Q: What does r²SCAN on r²SCAN+rVV10 geometries give for an O atom (bonded to C, and to Hf of the surface) of intact adsorbed CO2 on amorphous HfO2 with a surface fluorine density of 6.7 nm⁻² (adsorbed at a surface density of 0.84 × 10¹⁴ per cm²) (remark: one small patch, and a learned potential made the glass; the surface is metastable, as it has a lower form; a bond of the surface opens)?
A: The Bader charge of O (ground state) is -1.17 e, the Bader charge of O (with the core hole, counting its charge) is -0.64 e and the adsorbate's gain of Bader electrons with the core hole (which overstates the charge transfer) is 0.13.

Q: What does DFT (r2SCAN) give for Ca on Zr's site next to N on O's site in monoclinic ZrO2 [P21/c] (charge +3, on the O site with 3 Zr at 2.05 to 2.16 Å)?
A: The Bader charge of O (one atom 3.5 Å from the defect's centre) is -1.31 e, the Bader charge of O (one atom 3.8 Å from the defect's centre) is -1.34 e, the Bader charge of O (one atom 4.1 Å from the defect's centre) is -1.31 e, the Bader charge of O (mean over 2 atoms 4.4 Å from the defect's centre) is -1.35 e, the Bader charge of O (one atom 4.6 Å from the defect's centre) is -1.33 e and the Bader charge of O (one atom 5.5 Å from the defect's centre) is -1.33 e.